r2SCAN predicts that Sr6BiAl(BO3)6 (space group R-3) has a root mean square atomic displacement (B, ∥ c, 298 K) of 0.076 Å, a root-mean-square displacement of boron perpendicular to the c axis at 298 K of 0.080 Å, a root mean square atomic displacement (O, ∥ c, 298 K) of 0.089 Å and a root-mean-square displacement of oxygen perpendicular to the c axis at 298 K of 0.098 Å.

r2SCAN predicts that InGa2N3 (space group Cc) has a root-mean-square displacement of indium atoms along a at 298 K of 0.066 Å, a b-axis RMS displacement of In at 298 K of 0.066 Å, a root mean square atomic displacement (In, ∥ c, 298 K) of 0.068 Å, a root-mean-square displacement of gallium atoms along a at 298 K of 0.062 Å, a b-axis RMS displacement of Ga at 298 K of 0.061 Å and a root mean square atomic displacement (Ga, ∥ c, 298 K) of 0.063 Å.